DFT results

Calculations on SmNiGe3 in Cmmm with r2SCAN yield an elastic modulus c11 of 196 GPa, an elastic modulus c12 of 62.0 GPa, an elastic modulus c13 of 47.9 GPa, an elastic modulus c22 of 258 GPa, an elastic modulus c23 of 52.4 GPa and an elastic modulus c33 of 181 GPa.
With r2SCAN+rVV10, we obtain for InHfTe2 in P-3m1 a lightness in the CIE L*a*b* color space of 64, a CIELAB a* of 12, a CIELAB b* of 1 and a C*_ab of 12.
Calculations on BaYAgSe3 in Cmcm with r2SCAN+rVV10 yield an EFG tensor eigenvalue V_zz for Ag of 2.22 ×10²¹ V/m², an Ag quadrupolar asymmetry parameter η_Q of 0.97, an EFG tensor eigenvalue V_zz for Ba of -0.61 ×10²¹ V/m², a Ba quadrupolar asymmetry parameter η_Q of 0.72, a modulus of the barium nuclear quadrupole coupling e²Qq/h of 3.46 MHz and a frequency of the uppermost Ba NQR line of 1.87 MHz.
Calculations on Sr3Pt3Zn in Cmcm with r2SCAN yield an absorption cross section per unit volume of a small sphere in water from 400 to 700 nm of 24 μm²/μm³ and an absorption cross section per unit volume of a small sphere in water from 700 to 1350 nm of 8.8 μm²/μm³.
Calculations on La2Pd3PtGe4 in P-4m2 with r2SCAN (remark: metallic, and in good metals electrons carry most of the heat) yield a Pugh's ratio B/G of 3.29, a longitudinal acoustic velocity of 4.28 km/s, a shear-wave speed c_s of 1.99 km/s, an average sound speed v_avg of 2.24 km/s, a Debye temperature of 248 K and a minimal lattice thermal conductivity (k_min) of 0.64 W/m·K.
With r2SCAN+rVV10, we obtain for Bi3Se2S2 in C2/m an elastic modulus c44 of 8.1 GPa, an elastic modulus c55 of 17.8 GPa, an elastic modulus c66 of 4.0 GPa, an elastic modulus c15 of 2.3 GPa, an elastic modulus c25 of 7.7 GPa and an elastic modulus c35 of 9.9 GPa.
With r2SCAN+U, we obtain for CdPu4O12 in C2/m a Pu–O nearest-neighbor distance of 1.82 Å and a Cd–O nearest-neighbor distance of 2.15 Å.
With r2SCAN, we obtain for SrTaF7 in P21/m a per-atom electron population of the occupied Ta(5d) states of 2.0, a DOS-weighted average of E − E_VBM over occupied Ta 5d states of -3.63 eV, a per-atom electron population of the occupied F(2p) states of 5.6 and a DOS-weighted average of E − E_VBM over occupied F 2p states of -1.84 eV.
Calculations on Rb2Cu2Cl5 in Ima2 with r2SCAN+U+rVV10 yield a DOS(E_F) of 0.26 per eV per atom.
Calculations on HfTa4W in C2/m with r2SCAN yield a maximum ρλ over the transport axes of 9.03 ×10⁻¹⁶ Ω m².
With r2SCAN+rVV10 shifted to the HSE06 gap, we obtain for Cs2Ca2BiAs in P4mm a long-wavelength refractive index of 2.53, a high-frequency dielectric constant ε_∞ of 6.38, a real refractive index (589 nm) of 3.08, a zero-frequency electronic birefringence Δn(0) of 0.021, a birefringence at a wavelength of 589 nm of 0.026 and an absorption threshold for vertical transitions at α = 1 μm⁻¹ of 1.99 eV.
With r2SCAN+SOC, we obtain for ordered K1.5Li0.5PbO3 in C2/m a valence-band spin-splitting energy of 0.00 meV, a valence-band spin-splitting constant of 0.00 eV Å, a spin splitting of the conduction band of 0.00 meV and a conduction-band spin-splitting constant α of 0.00 eV Å.